Al$_{2}$InAs$_{2}$Sb (I-4m2, no. 119) by GGA-PBEsol → mass density 4.567 g/cm^3, average nearest-neighbor distance ⟨d$_{NN}$⟩ 2.543 Å, mean In–neighbor distance (4 nearest neighbors) 2.632 Å, mean Al–neighbor distance (4 nearest neighbors) 2.569 Å
KLiTa$_{2}$O$_{6}$ (R3, no. 146), Vac$_\text{O}$[0] center (4-fold site), 30-atom cell by GGA-PBEsol (remark: doubtful: the moment doesn't fit the electron count, so bands are partly filled on this k-mesh) → calculated width of the largest electronic gap close to E$_{F}$ 2.178 eV, calculated energy gap between occupied and unoccupied states 0.000 eV
Cd$_{2}$HgS$_{3}$ (P3m1, no. 156), Se$_\text{S}$ center (site 3 of 6), 1 in 18 by PET-OMat-S+D3(BJ) (machine-learned potential) → energy of substitution 0.25 eV
NaCl-type LaP, Ba$_\text{La}$ center, 1 in 16 by PET-MAD-S 1.6 (machine-learned potential) → energy of substitution 1.62 eV
θ-Al2Cu (I4/mcm), Pd substituting for Cu, 1 in 8 by GGA-PBEsol → density of states N(E) averaged over approximately E$_{F}$ ± 0.4 eV 0.359 states/eV per atom
Bi$_{2}$Te$_{2}$Se (R-3m, no. 166), sheet, 1 layer by LDA → EA 4.75 eV
SiGeO$_{4}$ (P6$_{3}$mc, no. 186) by r²SCAN+D3(BJ) → E$_{f}$ -2.30 eV per atom
InGa3Te2Se2 (P3m1), Pb substituting for Ga (site 2 of 3), 1 in 12 by PBE+D3(BJ) → lattice parameter a 4.043 Å, c 16.36 Å, mean distance between the dopant and its 4 nearest neighbours 2.814 Å, change in cell volume per atom 2.298 %
HfZrGe$_{4}$Si$_{2}$O$_{16}$ (C2/m, no. 12) by SevenNet-l3i5 (machine-learned potential) → bulk elastic modulus 223 GPa
TiHfCN (P4/mmm, no. 123), substitutional vanadium impurity at the titanium site, 1 in 8 by GGA-PBE → density of states N(E) averaged over approximately E$_{F}$ ± 0.4 eV 0.319 states/eV per atom
GaAl$_{3}$N$_{4}$ (P3m1, no. 156) by GGA-PBEsol → lattice parameter a 3.130 Å, c 10.08 Å, mass density 4.013 g/cm^3, average nearest-neighbor distance ⟨d$_{NN}$⟩ 1.902 Å, mean Ga–neighbor distance (4 nearest neighbors) 1.934 Å
FeCo$_{2}$Pd$_{2}$ (C2/m, no. 12) by PET-OMat-S (machine-learned potential) → E$_{f}$ 0.02 eV per atom